At the r2SCANh level, Ag2MgSiS4 in I-42m shows an electronic permittivity of 4.99, a lowest optical vibration at Γ of 52 cm⁻¹ and a highest vibration at Γ, with the longitudinal shift of 554 cm⁻¹.

At the r2SCANh level, Na₂Nb₄O₁₁ in No. 167 shows an electronic permittivity of 5.20, a lowest optical vibration at Γ of -103 cm⁻¹ and a highest vibration at Γ, with the longitudinal shift of 889 cm⁻¹.

According to DFT-HSE06, KTbPdO₃ in No. 12 has an electronic permittivity of 4.27, a lowest optical vibration at Γ of 74 cm⁻¹ and a highest vibration at Γ, with the longitudinal shift of 799 cm⁻¹.

According to r2SCANh, ferroelectric LiTaO3 in R3c has an electronic permittivity of 4.40, a lowest optical vibration at Γ of 148 cm⁻¹ and a highest vibration at Γ, with the longitudinal shift of 932 cm⁻¹. Experiment gives LiTaO3 (R3c) an electronic permittivity of 4.5 (single crystal, in the basal plane, 300 K, infrared reflectivity fit).

According to DFT-r2SCAN, MgCdTe₂ in No. 115 has an electronic permittivity of 6.05.

At the HSEsol level, CaPb₃Se₄ in No. 65 shows an electronic permittivity of 12.41, a lowest optical vibration at Γ of 40 cm⁻¹ and a highest vibration at Γ, with the longitudinal shift of 204 cm⁻¹.

According to r2SCANh, SrO₃ in No. 41 has an electronic permittivity of 2.74, a lowest optical vibration at Γ of 63 cm⁻¹ and a highest vibration at Γ, with the longitudinal shift of 949 cm⁻¹.

According to HSE06, on the structure from r2SCAN, rhombohedral BiFeO₃ in No. 161 has an electronic permittivity of 6.31.

At the HSEsol level, MgCdSe₂ in No. 33 shows an electronic permittivity of 5.07, a lowest optical vibration at Γ of 41 cm⁻¹ and a highest vibration at Γ, with the longitudinal shift of 318 cm⁻¹.

According to HSE06, on the structure from r2SCAN, Co2Ge3O8 in Pmn21 has an electronic permittivity of 3.77.

According to HSE06, on the structure from r2SCAN+U, pyrochlore Lu₂V₂O₇ has an electronic permittivity of 5.55.

According to DFT-r2SCAN, ScAlN₂ in No. 26 has an electronic permittivity of 5.37, a lowest optical vibration at Γ of 153 cm⁻¹ and a highest vibration at Γ, with the longitudinal shift of 862 cm⁻¹.